Calculated properties

We ran DFT-r2SCAN on an In atom (neighbours O at 2.06, 2.15, 2.17, 2.18, 2.42 and 2.50 Å; nearest metal In at 3.11 Å; 3.95 Å from the defect) at an O vacancy (charge +1; the missing O was bonded to 2 In, 1 Ga and 1 Zn; nearest metals Ga at 1.5 Å, Zn at 2.0 Å, In at 2.1 Å, In at 2.6 Å and Zn at 3.3 Å) in amorphous InGaZnO4 generated with a cooling rate of 3 K/ps (remark: not checked against measurements; a learned potential made the glass; this method's Ga and In couplings were 30 to 70% too small in two measured radicals; the isotropic part lacks core polarization; this form is never the stable one in HSE06) and found that its isotropic part of the ¹¹⁵In hyperfine tensor is 104 MHz, its ¹¹⁵In A-tensor principal value (smallest by absolute value) is 100 MHz, its ¹¹⁵In A-tensor principal value (middle by absolute value) is 101 MHz and its ¹¹⁵In hyperfine interaction along the principal axis of strongest coupling is 111 MHz.